Compound  System  Method  Remark  O K-edge peak absorption cross section (single peak) [Mb]
am-InGaZnO4  mean spectrum of 64 random O atoms, non-defective, convolved with a 1 eV broadening function, energies calibrated using the peak observed for ZnO  r2SCAN with half a core hole  not checked against measurements; a learned potential made the glass  0.95